* tetragonal NiIn4 [No. 88]: PET-OMat-S (machine-learned potential) lowest Γ-point phonon frequency excluding acoustic modes (imaginary reported as negative) 36.58 1/cm
* trigonal CsPdO6Br [No. 149]: DFT-HSE06 a-axis lattice constant 4.981 Å, c-axis lattice parameter 6.837 Å, crystal density 4.693 g/cm3, ⟨d_NN⟩ 1.945 Å, shortest Pd–neighbor distance in the first coordination shell 1.978 Å, longest Pd bond length in the first coordination shell 1.978 Å
* trigonal YAl5B2N8 [No. 156]: DFT-HSE06 V/N 10.1 Å^3/atom
* monoclinic BaTeF6 [No. 5]: HSE06+BSE median energy of optical transitions 9.303 eV
* monoclinic Pt4MgGa5 [No. 8]: DFT-HSE06 mean density of states in a window of roughly ±0.2 eV centred on E_F 0.216 states/eV per atom
* Ta3VN5 [Cm]: DFT-r2SCAN average Ta-site bond length (6 nearest neighbors) 2.131 Å
* tetragonal GdSc2ZnN [No. 123]: MACE-MPA-0 (machine-learned potential) formation energy -0.90 eV/atom
* tetragonal Be4MgTe5 [No. 119]: PET-OMat-S+D3(BJ) (machine-learned potential) Voigt–Reuss–Hill shear modulus 29.54 GPa, isotropic Young's modulus in the Voigt–Reuss–Hill (VRH) scheme 75.06 GPa, elastic constant C11 102.5 GPa, elastic constant C12 18.56 GPa, elastic constant C13 39.72 GPa, elastic constant C33 90.05 GPa
* tetragonal LiCo2SbSe4 [No. 121]: MACE-MPA-0 (machine-learned potential) elastic constant C11 43.54 GPa, elastic constant C12 34.53 GPa, elastic constant C13 33.07 GPa, elastic constant C33 46.77 GPa, elastic constant C44 -9.55 GPa
* rhombohedral CaAlBSnO6 [No. 146]: RPA@r2SCAN (remark: doubtful: it includes the strain energy of another functional's geometry) formation energy -2.62 eV/atom
* tetragonal Sn2NbPbO6 [No. 99], lattice parameters set to Sn2TiPbO6 values: PBEsol+DMFT largest local d moment surviving at long times in the paramagnet 0.308 Bohr magnetons, largest instantaneous d-shell moment m_inst 1.452 Bohr magnetons, quasiparticle mass renormalization 1.417
* trigonal CuCo3Au3In3 [No. 156]: PET-OMat-S (machine-learned potential) elastic constant C44 27.74 GPa, Poisson's ratio (Hill) 0.413, polycrystalline longitudinal sound velocity 3.324 km/s, isotropic aggregate V_S 1.279 km/s, Debye temperature from elastic constants 166.5 K